Calculated properties

Li(NH$_3$)I in No. 36
functional: r2SCAN, static, by perturbation theory
maximum static SHG coefficient for parallel polarizations: 1.39 pm/V
static powder d$_{eff}$: 0.79 pm/V

CsSbAsF$_7$ in No. 2
functional: the static χ⁽²⁾, static, by perturbation theory
maximum static SHG coefficient for parallel polarizations: 0.00 pm/V
static powder d$_{eff}$: 0.00 pm/V

CdHSI in No. 31
functional: r2SCAN, static, by perturbation theory
maximum static SHG coefficient for parallel polarizations: 15.64 pm/V
static powder d$_{eff}$: 8.70 pm/V

Te$_2$SO$_7$ in No. 31
functional: r2SCAN, static, by perturbation theory
maximum static SHG coefficient for parallel polarizations: 4.86 pm/V
static powder d$_{eff}$: 2.91 pm/V

Ag$_2$Al$_2$Te$_3$S in No. 5
functional: r2SCAN, static, by perturbation theory
maximum static SHG coefficient for parallel polarizations: 37.24 pm/V
static powder d$_{eff}$: 23.59 pm/V

In$_2$P$_2$O$_7$ in No. 14
functional: the static χ⁽²⁾, static, by perturbation theory
maximum static SHG coefficient for parallel polarizations: 0.00 pm/V
static powder d$_{eff}$: 0.00 pm/V

Bi$_4$Ti$_3$O$_{12}$ in No. 9
functional: r2SCAN, static, by perturbation theory
maximum static SHG coefficient for parallel polarizations: 16.16 pm/V
static powder d$_{eff}$: 7.74 pm/V

K$_2$Ca(SO$_4$)$_2$·H$_2$O in No. 11
functional: the static χ⁽²⁾, static, by perturbation theory
maximum static SHG coefficient for parallel polarizations: 0.00 pm/V
static powder d$_{eff}$: 0.00 pm/V

plumboselite (Pb3O2(SeO3)) in Cmc21
functional: r2SCAN, static, by perturbation theory
maximum static SHG coefficient for parallel polarizations: 9.11 pm/V
static powder d$_{eff}$: 5.54 pm/V

Cs$_2$NaAsF$_6$ in No. 225
functional: the static χ⁽²⁾, static, by perturbation theory
maximum static SHG coefficient for parallel polarizations: 0.00 pm/V
static powder d$_{eff}$: 0.00 pm/V

CsGaH$_4$ in No. 137
functional: the static χ⁽²⁾, static, by perturbation theory
maximum static SHG coefficient for parallel polarizations: 0.00 pm/V
static powder d$_{eff}$: 0.00 pm/V